Simulation summary

## m-hafnium oxide, tungsten–oxygen defect pair (W_Hf–O_i)
r²SCAN results
remark: W_Hf–O_i(+2) is lower with its parts further apart
metastable transition level above valence band (+2/+1): 1.14 eV

## orthorhombic Mn3Rh4Zn in Pmmm
r2SCAN+SOC results
magnetic anisotropy constant: 0.59 MJ/m³
magnetic anisotropy energy: 0.13 meV per magnetic atom

## monoclinic MgMnO12P4 in C2/c, absolute temperature 600 K
r2SCAN+U results
median free path (heat carriers): 1.8 nm
median speed (heat carriers): 2.5 km/s
median lifetime (heat carriers): 0.85 ps

## rhombohedral ClNPu in R-3m
r2SCAN+rVV10 results
electrons per atom (filled shells, Cl 3p): 5.2
band centre from the valence band top (filled shells, Cl 3p): -3.50 eV